First-principles data

formula	space group	method	result
Ga₂Ni₄Ca(310) surface	P4₂/mnm, No. 136	RPBE	RPBE-calculated nitrogen adsorption energy ΔE_N* -0.50 eV
Al₂Ir₃Ti(112̄0) surface	P3̄m1, No. 164	the study of adsorption in HSE06+D4 (starting from r2SCAN's structures)	HSE06+D4 adsorption energy of hydrogen -1.04 eV; HSE06+D4 adsorption energy of sulfur -2.671 eV; HSE06+D4 adsorption energy difference (H minus S) 1.63 eV
ordered Mg₀.₇₅Cd₀.₂₅Te(100) surface	P4̄m2, No. 115	r2SCAN+rVV10	E_vac − E_CBM (semilocal DFT) 3.50 eV; ionisation potential from a semi-local functional 5.96 eV
cuspidine-type Ga₂Gd₄O₉	-	an estimate of Ce³⁺'s light (r2SCAN+U ΔSCF and a learned potential's force constants)	predicted Stokes shift ΔS of the Ce³⁺ activator 0.38 eV; estimated bandwidth of each component of the Ce³⁺ emission doublet at 300 K 260 meV
FeSb3C8N8H20F24	P1	HSE06+D3	average volume per atom 11.3 Å^3/atom
SrW2O6	Pnma	DFT-HSE06	E_form -2.33 eV per atom
Mo₇Nb₃	P4/mmm, No. 123	DFT-r2SCAN	weighted surface energy of the Wulff shape 3.00 J m⁻²; Wulff shape flatness 1; elongation ratio of the Wulff shape 1.02; ECS sphericity 0.95; formation energy at a particle size of 5 nm 0.277 eV per atom
Fe₁₃Ge₃(310) surface	Pm3̄m, No. 221	DFT-r2SCAN	surface energy per unit area 2.03 J m⁻²